Computed values

compound  symmetry  functional  result
La5SbS4  No. 139  r²SCAN+rVV10  position of the reflectivity dip 600 nm; R_min at the reflectivity dip 18 %
NbV2Mo  Pmma  r²SCAN  mean atoms-in-molecules (AIM) charge on Nb 0.28 e; mean atoms-in-molecules (AIM) charge on V 0.18 e; mean atoms-in-molecules (AIM) charge on Mo -0.63 e
Cs2KInAs2  No. 72  r²SCAN+rVV10  energy separation ΔE to the next valence band 0.04 eV
AgSn2Sb  No. 166  r²SCAN+rVV10  hyperbolic bandwidth 0.00 eV; mean imaginary part of the interband dielectric function from 800 to 2500 nm 66
TaMn2FeC  No. 123  r²SCAN  Ta 5d PDOS per atom integrated over occupied states 3.9; DOS-weighted average of E − EF over occupied Ta 5d states -2.64 eV; Mn 3d PDOS per atom integrated over occupied states 5.8; DOS-weighted average of E − EF over occupied Mn 3d states -2.17 eV; Fe 3d PDOS per atom integrated over occupied states 6.7; DOS-weighted average of E − EF over occupied Fe 3d states -2.57 eV
MnI3  No. 12  r²SCAN+U+rVV10  calculated fundamental gap including spin–orbit effects 0.00 eV
Ca2ZnSb2  No. 72  r²SCAN+rVV10  N(EF) 0.043 per eV per atom
CaY2Mg  P4/mmm  r²SCAN  intraband plasma frequency 1.96 eV; RMS Fermi velocity 2.46 ×10⁵ m/s; figure of merit ρ0λ 37.6 ×10⁻¹⁶ Ω m²; plasma frequency along the direction where it is lowest 1.83 eV; maximum Drude plasma frequency 2.20 eV; resistivity–mean free path product along the best axis 29.6 ×10⁻¹⁶ Ω m²
YScW2C3  No. 8  r²SCAN  ratio of absorption cross-section to particle volume for a small sphere suspended in water at wavelengths of 400 to 700 nm 18 μm²/μm³; ratio of absorption cross-section to particle volume for a small sphere suspended in water at wavelengths of 700 to 1350 nm 6.0 μm²/μm³
HgCd(CO3)2  No. 15  r²SCAN  electron effective mass along a direction 6° from [101] 0.42 m0; electron effective mass me* along the b direction 0.50 m0; electron effective mass along a direction 21° from [10−1] 1.1 m0
Ca2Ag2Au  C2/m  r²SCAN  ε″ (interband, 0.5 eV) 71; ε″ (interband, 0.75 eV) 42; ε″ (interband, 1 eV) 31; ε″ (interband, 1.25 eV) 24; ε″ (interband, 1.5 eV) 16; ε″ (interband, 2 eV) 12
Mg4Pd2InGa  No. 187  r²SCAN  PDOS(EF) of palladium 4d orbitals per eV per atom of Pd 0.13; PDOS(EF) of indium 5s orbitals per eV per atom of In 0.051; PDOS(EF) of indium 5p orbitals per eV per atom of In 0.68; PDOS(EF) of gallium 4s orbitals per eV per atom of Ga 0.049; PDOS(EF) of gallium 4p orbitals per eV per atom of Ga 0.66
LaMg11Rh  C2/m  r²SCAN  bulk elastic modulus 46 GPa
C32H26CuN8O10  No. 2  r²SCAN+rVV10  hole eff. mass (b direction) 29 m0
Fe4Ni5  No. 139  r²SCAN  average volume per atom 11.2 Å3/atom
K2LiCdF6  No. 225  r²SCAN  μ_Cd 0.20 μB; μ_F 0.14 μB